Computed values

| Crystal | Symmetry | System | Functional | Result |
|---|---|---|---|---|
| MoPt2-type Pt2W | - | species: W | DFT-r2SCAN | energy to give off solid W 0.71 eV per W atom; mass that the first step gives off as W 16.0 % |
| tetragonal Fe8Pt | I4/mmm, no. 139 | - | DFT-r2SCAN | volume 12.2 Å³/atom |
| tetragonal AsCaNi2Si(001) surface | I4mm, no. 107 | no spin | DFT-r2SCAN | surface energy 1.26 J/m2 |
| Cu2Te3 | C2/m | - | optB86b-vdW | volume 23.1 Å³/atom |
| monoclinic Co2Ga3La3(001) surface | C2/m, no. 12 | no spin | DFT-r2SCAN | surface energy 0.91 J/m2 |
| hexagonal AlSc2 | P63/mmc, no. 194 | - | DFT-r2SCAN | density 3.04 g/cm³; energy above competing phases -20 meV/atom; cohesive energy 4.26 eV/atom; states at Fermi level 0.90 per eV per atom |
| orthorhombic FInLi2O2 | Pmmn, no. 59 | - | DFT-r2SCAN | magnetic moment 0.00 μB/atom |
| monoclinic Fe4Mn8Y | Cm, no. 8 | - | DFT-r2SCAN | bulk modulus 81 GPa |